DFT-PBE predicts that Cs2CdBr4 [P21/m] has an enthalpy of formation of -1.5 eV per atom.